Computed values

With r²SCAN, we obtain for a (110) slab of tetragonal V4W3Mn [P4/mmm, tetragonal] (8.5 Å thick film) a density of states within about 0.2 eV of the Fermi level of 0.794 states/eV per atom.
With PBEsol, we obtain for a (100) slab of tetragonal TiNi4Cu3 [I4/mmm, tetragonal] (7.3 Å thick film) a surface energy of 2.26 J/m².
With r²SCAN, we obtain for Cd substituting for In in Rh7In [Fm-3m] (1 in 4) a density of states within about 0.4 eV of the Fermi level of 1.038 states/eV per atom.
With r2SCAN+SOC, we obtain for the Ga_Pt[0] defect in hexagonal SrPt3Ga2 [P6/mmm, hexagonal] (36-site supercell) a density of states within about 0.4 eV of the Fermi level of 0.322 states/eV per atom.
Calculations on orthorhombic Ti12C3ON2 [Cmm2, orthorhombic] with r²SCAN yield a density of 4.770 g/cm³, a mean distance to the nearest neighbour of 2.079 Å, a lattice constant a of 7.029 Å, a lattice constant b of 7.036 Å, a lattice constant c of 9.214 Å and a mean distance from C to its 6 nearest neighbours of 2.104 Å.
With LDA, we obtain for a (001) slab of tetragonal Li2O [P4_2/mnm, tetragonal] (12.2 Å thick film) an electron affinity of 2.04 eV.
Calculations on cubic Ba2CrNbO6 [Fm-3m, cubic] with r2SCAN-L (remark: not the ground state) yield a formation energy of -2.98 eV per atom.
With HSE06, we obtain for orthorhombic PdAu5InSb [Amm2, orthorhombic] a theoretical band gap of 0.00 eV.